crystal; symmetry; system; theory; remark; result
free-standing Hf0.5Zr0.5O2 slab (parent phase: polar orthorhombic Pca21, orientation: (001), cation layers: 4); -; c as the polar axis, Hf layers alternating with Zr layers, 26 Å² surface cell with 1 H⁺ bound to the negative side and 1 OH⁻ to the positive side; r2SCAN+rVV10; not checked against measurements; "diagonal component of the surface stress tensor along the 5.04 Å cell edge (tension positive) 1.88 N/m; surface stress τ transverse to the 5.04 Å unit-cell edge (τ > 0 tensile) -0.67 N/m; magnitude of the surface shear stress along the 5.04 Å cell edge 2.51 N/m"
amorphous InGaZnO4 of low density (4.75 g/cm³); -; "Zn atom (neighbours O at 1.91, 1.96, 1.96 and 2.19 Å; nearest metal Ga at 2.69 Å; 2.92 Å from the defect) at an O vacancy (charge +1; the missing O was bonded to 1 In, 1 Ga and 2 Zn; nearest metals Zn at 2.1 Å, Ga at 2.2 Å, In at 2.4 Å, Zn at 2.9 Å and Zn at 2.9 Å)"; r2SCAN meta-GGA; "a learned potential made the glass; this form is never the stable one in HSE06"; "spin-up minus spin-down s-electron count in the atomic PAW sphere 0.004 electrons; p spin population ρ_p inside the atom's PAW sphere 0.004 electrons; d-orbital spin population in the atom's PAW sphere 0.003 electrons"
OH-terminated amorphous HfO2 (6.7 OH nm⁻²); -; "bis(cyclopentadienyl)dimethylhafnium adsorbed on a full inhibitor layer of trimethoxy(propyl)silane (bound by Si(nPr)(OMe)3 + H* → SiC5H13O2* + CH4O; 2.5 per nm²), surface cell area 1.19 nm², p = 10 Pa"; transition-state theory on HSE06-D3(BJ)//r2SCAN+rVV10; "not checked against measurements; one patch of a glass that a learned potential made; with estimated vibrations"; base-10 logarithm of the equilibrium fractional coverage of the intact adsorbate at 250 °C, without reactions -7.8
dissociation of adsorbed SiFN(CH3)2 into SiN(CH3)2* and F* on Si-terminated t-WSi2(112) (tetragonal); -; -; harmonic transition-state theory on r2SCAN+rVV10//rev-vdW-DF2; the same calculation in rev-vdW-DF2 missed its lab check on barriers; "log10(k_f/s⁻¹) at 200 °C 3.8; log10(k_f/s⁻¹) at 300 °C 5.6; log10(k_f/s⁻¹) at 400 °C 6.8; common logarithm of the rate constant of the back reaction in s⁻¹ per site, at 300 °C and unit coverages 3.8"
bond cleavage in Ta(NH3)F2* yielding Ta(NH3)F* + F* on ε-TaN(10-11) terminated by N atoms; -; -; optB88-vdW//rev-vdW-DF2; this method puts whole depositions too far uphill; reaction energy with each species adsorbed separately -0.20 eV
CO precursor or reactant on an unpassivated α-Al2O3(0001) surface; -; molecularly adsorbed at 0.73 per nm²; RPBE-D3//r2SCAN+rVV10; -; adsorption energy E_ads (negative = exothermic) -0.63 eV
β-Ga2O3 (C2/m) with substitutional Ti_Ga at a concentration of 3.2×10²¹ cm⁻³ (8.33% of Ga sites); -; charge-neutral periodic doping, site bonded to 6 oxygen atoms, cell fixed to the undoped r2SCAN lattice, no spin-orbit interaction; TASK on r2SCAN geometries; not checked against measurements; "projection of the CBM state onto Ti 2.6 %; E_c(minority spin) − E_c(majority spin) 0.023 eV"
splitting of chemisorbed AlH2F into adsorbed AlH2 and a fluorine adatom on Al-terminated Al3Ta(110); -; -; r2SCAN+rVV10//rev-vdW-DF2; this method puts whole depositions too far uphill; reaction energy with each species adsorbed separately 0.73 eV
methylated amorphous SiO2 (a model of SiOCH), with 2.8 Si-CH3 and 1.4 OH per nm²; -; "TiBr4 adsorbed on a full inhibitor layer of (dimethylamino)trimethylsilane (bound by SiMe3(NMe2) + H* → SiC3H9* + C2H7N; 0.7 per nm²), 1.45 nm² cell"; transition-state theory on ωB97M-V//r2SCAN+rVV10; "not checked against measurements; one patch of a glass that a learned potential made; the slab may have a lower form; with estimated vibrations"; base-10 logarithm of the rate constant for desorption of the intact molecule in s⁻¹ at 250 °C 12.6
three-step thermal ALD of CoSi2 with Co2(CO)8, SiH4 and H2 pulses, in that order, on Si-terminated CoSi2(111); -; doses: 10 Pa for 2 s then 100 Pa for 10 s then 100 Pa for 10 s, with 5 s purges; a mean-field microkinetic model on r2SCAN+rVV10//rev-vdW-DF2 (worse than guessing on published processes); "this model missed its lab check; growth from the precursor alone may be false; the model has no sink for the precursor's carbon, so any that stays limits growth; self-limited growth, with solid SiO2 favoured"; "net Co deposition per ALD cycle at 300 °C 0.19 atoms/nm²; net Si deposition per ALD cycle at 300 °C 0.38 atoms/nm²"
ruthenium; P63/mmc; Rh substituting for Ru at the basal ⟨a⟩ edge dislocation, Burgers vector b = 1/3⟨11-20⟩, dislocation line ∥ ⟨1-100⟩, glide plane (0001), defect spacing along the line 9.3 Å; r2SCAN on PBEsol geometries; this method missed its lab check in other metals; binding energy to the dislocation (positive = attractive) 0.28 eV
Ni(CO)4 on the Ni/Si-terminated NiSi(111) surface at an initial Si adatom coverage of 2.6 nm⁻²; -; simulation cell of 1.16 nm² in the surface plane; optB88-vdW//rev-vdW-DF2; the same calculation in rev-vdW-DF2 missed its lab check on clean surfaces; E_ads (negative if bound) -0.52 eV
SrTiO3 (perovskite, 8 f.u. cell, 6 Ca in place of Sr); -; space group P42mc, single quasi-random configuration, relaxed stress-free cell; r2SCAN+rVV10; not checked against measurements; greatest distance of any O atom from its ideal site 0.41 Å
Ir single atom on defective free-standing 1H-MoSe2 monolayer with one missing Mo atom; -; -; r2SCAN+rVV10; this method missed its lab check; "binding energy at the most stable site, relative to the free atom (positive = bound) 10.29 eV; saddle-point energy for passing through, measured from the free-atom limit -5.77 eV; lowest-energy-site energy with respect to bulk iridium -2.71 eV; transition-state energy of through-layer migration, bulk iridium as reference 1.81 eV; energy relative to an adatom on the pristine sheet at its deepest site -7.39 eV; transition-state energy for passing through the sheet, relative to an adatom on the pristine sheet -2.87 eV"
a shorted capacitor of wurtzite GaN (0001) between RuAl(110) electrodes; -; 8 cation planes thick, CsCl-type RuAl strained to fit the film, abrupt single-domain model, at the interface that the polarization points away from; r2SCAN+rVV10; "not checked against measurements; the electrode is strained by up to 7.6%"; "d_int (last cation plane of the film to first plane of the electrode) 2.75 Å; vertical buckling in the electrode's terminating layer at the interface 0.39 Å; area-normalized Bader charge of the adjacent half-electrode 3.74 e/nm²; average Bader charge per N atom in the film's outermost N layer -1.53 e; signed distance from the film's outermost cation plane to its outermost nitrogen atom (outward positive) 0.85 Å"
aqueous conversion of [NbO(NH2OH)(OH)3(H2O)] (distorted octahedral, singlet, ligand bound by 1 O on N, protonated at amine N) to [NbO(NH2O)(OH)2(H2O)2] (pentagonal bipyramidal, singlet, ligand bound by 1 O on N and 1 amine N); -; "balanced by liquid water; ligand, in any protonation state: hydroxylamine"; r2SCAN-D4/SMD//B3LYP-D4 with no outer waters; not checked against measurements; standard free energy change ΔG° at 25 °C -3.8 kJ/mol